Compound; Symmetry; System; Method; Remark; Result
HfB₂; #191; yttrium impurity atoms dissolved, chemical-potential range limited by precipitation of the pure elements or by vacancies forming spontaneously, without other compounds as competing phases; RPBE on r²SCAN geometries; "the same calculation in r2SCAN missed its lab check; may not be converged with the cell's size; this route is in doubt"; "Q (V_Hf mechanism, equilibrium, Hf-rich, from the most stable site) 10.74 eV; equilibrium Ea for Hf-vacancy-assisted diffusion from the ground-state site, B-rich 7.81 eV"
HfC; Fm-3m; dissolved W, rich limits set by the pure elements or spontaneous vacancies, ignoring other compounds; PBEsol on r²SCAN geometries; "the same calculation in r2SCAN missed its lab check; this route is in doubt"; "Q (V_Hf mechanism, equilibrium, Hf-rich, from the most stable site) 13.73 eV; equilibrium Ea for Hf-vacancy-assisted diffusion from the ground-state site, C-rich 12.52 eV"